crystal	system	method	remark	result
isolated neutral Ar–Tc diatomic system	lowest electronic state found, head-on collision, by centre-of-mass energy	scalar-relativistic PBE0	not checked against measurements	distance of closest approach (at 1000 eV) 0.560 Å; distance of closest approach (at 3000 eV) 0.383 Å
isolated neutral F–Mn diatomic system	lowest electronic state found, head-on collision, by centre-of-mass energy	scalar-relativistic ωB97M-V	not checked against measurements	distance of closest approach (at 1000 eV) 0.390 Å; distance of closest approach (at 3000 eV) 0.2425 Å
isolated neutral Y–Mo diatomic system	lowest electronic state found, head-on collision, by centre-of-mass energy	scalar-relativistic CCSD(T)	not checked against measurements; less sure, as one determinant describes the pair poorly	distance of closest approach (at 1 eV) 1.846 Å
an isolated pair of neutral Sc and Ni atoms	lowest electronic state found, head-on collision, by centre-of-mass energy	scalar-relativistic LDA	not checked against measurements	distance of closest approach (at 1000 eV) 0.509 Å; distance of closest approach (at 3000 eV) 0.3437 Å
isolated neutral Nb–Xe diatomic system	lowest electronic state found, head-on collision, by centre-of-mass energy	scalar-relativistic Hartree-Fock	not checked against measurements	distance of closest approach (at 1000 eV) 0.713 Å; distance of closest approach (at 3000 eV) 0.509 Å
an isolated pair of neutral Li and Zr atoms	lowest electronic state found, head-on collision, by centre-of-mass energy	scalar-relativistic MP2	not checked against measurements	distance of closest approach (at 1000 eV) 0.3106 Å; distance of closest approach (at 3000 eV) 0.1783 Å
isolated neutral He–Ba diatomic system	lowest electronic state found, head-on collision, by centre-of-mass energy	scalar-relativistic ωB97M-V	not checked against measurements	distance of closest approach (at 1 eV) 2.084 Å; distance of closest approach (at 3 eV) 1.726 Å; distance of closest approach (at 10 eV) 1.360 Å; distance of closest approach (at 30 eV) 1.024 Å; distance of closest approach (at 100 eV) 0.718 Å; distance of closest approach (at 300 eV) 0.488 Å
isolated neutral B–As diatomic system	lowest electronic state found, head-on collision, by centre-of-mass energy	scalar-relativistic CCSD(T)	not checked against measurements	distance of closest approach (at 1 eV) 1.409 Å; distance of closest approach (at 3 eV) 1.340 Å; distance of closest approach (at 10 eV) 1.197 Å; distance of closest approach (at 30 eV) 0.997 Å; distance of closest approach (at 100 eV) 0.736 Å; distance of closest approach (at 300 eV) 0.532 Å
isolated neutral Cl–Zn diatomic system	lowest electronic state found, head-on collision, by centre-of-mass energy	scalar-relativistic MP2	not checked against measurements	distance of closest approach (at 1 eV) 1.640 Å; distance of closest approach (at 3 eV) 1.559 Å; distance of closest approach (at 10 eV) 1.398 Å; distance of closest approach (at 30 eV) 1.189 Å; distance of closest approach (at 100 eV) 0.919 Å; distance of closest approach (at 300 eV) 0.701 Å
isolated neutral F–Kr diatomic system	lowest electronic state found, head-on collision, by centre-of-mass energy	scalar-relativistic ωB97M-V	not checked against measurements	distance of closest approach (at 1000 eV) 0.4355 Å; distance of closest approach (at 3000 eV) 0.2841 Å
isolated neutral S–Cu diatomic system	lowest electronic state found, head-on collision, by centre-of-mass energy	scalar-relativistic ωB97M-V	not checked against measurements	distance of closest approach (at 1000 eV) 0.4805 Å; distance of closest approach (at 3000 eV) 0.3218 Å
an isolated pair of neutral Be and Hf atoms	lowest electronic state found, head-on collision, by centre-of-mass energy	scalar-relativistic r2SCAN	not checked against measurements; lacks spin-orbit coupling, which matters here	distance of closest approach (at 1 eV) 1.840 Å; distance of closest approach (at 3 eV) 1.604 Å; distance of closest approach (at 10 eV) 1.291 Å; distance of closest approach (at 30 eV) 1.041 Å; distance of closest approach (at 100 eV) 0.790 Å
isolated neutral Cl–K diatomic system	lowest electronic state found, head-on collision, by centre-of-mass energy	scalar-relativistic PBE0	not checked against measurements	distance of closest approach (at 1 eV) 1.846 Å; distance of closest approach (at 3 eV) 1.761 Å; distance of closest approach (at 10 eV) 1.568 Å; distance of closest approach (at 30 eV) 1.277 Å; distance of closest approach (at 100 eV) 0.967 Å; distance of closest approach (at 300 eV) 0.710 Å
an isolated pair of neutral Zr and Tc atoms	lowest electronic state found, head-on collision, by centre-of-mass energy	scalar-relativistic Hartree-Fock	not checked against measurements	distance of closest approach (at 3000 eV) 0.4731 Å
an isolated pair of neutral H and I atoms	lowest electronic state found, head-on collision, by centre-of-mass energy	scalar-relativistic PBE0	not checked against measurements	distance of closest approach (at 1000 eV) 0.2083 Å; distance of closest approach (at 3000 eV) 0.1112 Å
isolated neutral Cs–Os diatomic system	lowest electronic state found, head-on collision, by centre-of-mass energy	scalar-relativistic Hartree-Fock	not checked against measurements	distance of closest approach (at 300 eV) 1.029 Å; distance of closest approach (at 1000 eV) 0.768 Å; distance of closest approach (at 3000 eV) 0.565 Å